Computed values

Within HSE06, a Bi dopant on a Hg site in orthorhombic ordered Mg$_{0.75}$Hg$_{0.25}$Se in #31 (1 out of 4) is found to have a substitution energy of 1.50 eV.
Within r2SCAN, a (110)-oriented film of BeGeN$_{2}$ (thickness ≈ 7 Å, indices referred to the ordered cell) is found to have an electron affinity of 3.92 eV.